First-principles data

the gas-phase reaction Fe(CO)4(SMe2) → Fe(CO)3(SMe2) + CO | PBE0-D3(BJ) (remark: this method missed its lab check; a ground state's spin is unsure) | BDE_298: 135.5 kJ mol⁻¹ | entropy of reaction, ΔS_rxn (T = 298 K, P = 1 bar): 198 J/(mol K)
gas-phase reaction SnH3(OH) → SnH2(OH) + H | CCSD(T)//PBE0-D3(BJ) | BDE_298: 314.1 kJ mol⁻¹
gas-phase reaction SiF3(NiPr2) → SiF3 + NiPr2 | r2SCAN-D4//PBE0-D3(BJ) (remark: not checked against measurements) | BDE_298: 403.1 kJ mol⁻¹
gas-phase reaction AlEt3(PH3) → AlEt3 + PH3 | r2SCAN-D4//PBE0-D3(BJ) (remark: this method missed its lab check) | BDE_298: 48.8 kJ mol⁻¹
gas-phase reaction TiF4(SMe2) → TiF4 + Me2S | ωB97M-V//PBE0-D3(BJ) (remark: not checked against measurements) | BDE_298: 49.5 kJ mol⁻¹ | free energy change ΔG for the reaction at 298 K, 1 bar: 7 kJ mol⁻¹ | free energy change ΔG for the reaction at 500 K, 1 bar: -24 kJ mol⁻¹ | free energy change ΔG for the reaction at 700 K, 1 bar: -54 kJ mol⁻¹
gas-phase reaction RuCp(dmpd) → RuCp + dmpd, dmpd: 2,4-dimethylpentadienyl | CCSD(T)//PBE0-D3(BJ) (remark: not checked against measurements) | BDE_298: 538.6 kJ mol⁻¹
gas-phase reaction CoCp(C2H4)(CO) → CoCp(CO) + C2H4 | CCSD(T)//PBE0-D3(BJ) (remark: a large T1 diagnostic) | BDE_298: 149.0 kJ mol⁻¹
gas-phase reaction MgCp2(PMe3) → MgCp2 + PMe3 | ωB97M-V//PBE0-D3(BJ) (remark: not checked against measurements) | BDE_298: 29.2 kJ mol⁻¹ | free energy change ΔG for the reaction at 298 K, 1 bar: -14 kJ mol⁻¹ | free energy change ΔG for the reaction at 500 K, 1 bar: -46 kJ mol⁻¹ | free energy change ΔG for the reaction at 700 K, 1 bar: -77 kJ mol⁻¹
the gas-phase reaction Zr(iPr)4 → Zr(iPr)3 + iPr | PBE0-D3(BJ) (remark: not checked against measurements) | BDE_298: 256.8 kJ mol⁻¹ | entropy of reaction, ΔS_rxn (T = 298 K, P = 1 bar): 178 J/(mol K)
gas-phase reaction SiMe3(NHSiMe3) → SiMe2(NHSiMe3) + Me | ωB97M(2)//PBE0-D3(BJ) | BDE_298: 391.6 kJ mol⁻¹
gas-phase reaction GaH2I → GaH2 + I | ωB97M(2)//PBE0-D3(BJ) (remark: not checked against measurements) | BDE_298: 321.2 kJ mol⁻¹
gas-phase reaction Zr(CH2Ph)Cl3 → ZrCl3 + CH2Ph | CCSD(T)//PBE0-D3(BJ) (remark: not checked against measurements) | BDE_298: 266.7 kJ mol⁻¹
gas-phase reaction YCl2(OtBu) → YCl2 + OtBu | r2SCAN-D4//PBE0-D3(BJ) (remark: not checked against measurements) | BDE_298: 479.6 kJ mol⁻¹
gas-phase reaction GeF → Ge + F | PBE0-D3(BJ) | BDE_298: 497.9 kJ mol⁻¹ | entropy of reaction, ΔS_rxn (T = 298 K, P = 1 bar): 92 J/(mol K)
gas-phase reaction ZnCl(NiPr2) → ZnCl + NiPr2 | ωB97M-V//PBE0-D3(BJ) (remark: not checked against measurements; unsure, as CCSD(T) disagrees) | BDE_298: 292.9 kJ mol⁻¹ | free energy change ΔG for the reaction at 298 K, 1 bar: 244 kJ mol⁻¹ | free energy change ΔG for the reaction at 500 K, 1 bar: 209 kJ mol⁻¹ | free energy change ΔG for the reaction at 700 K, 1 bar: 174 kJ mol⁻¹
gas-phase reaction TaCl4(NEtMe) → TaCl4 + NEtMe | ωB97M-V//PBE0-D3(BJ) (remark: not checked against measurements) | BDE_298: 298.3 kJ mol⁻¹ | free energy change ΔG for the reaction at 298 K, 1 bar: 241 kJ mol⁻¹ | free energy change ΔG for the reaction at 500 K, 1 bar: 202 kJ mol⁻¹ | free energy change ΔG for the reaction at 700 K, 1 bar: 165 kJ mol⁻¹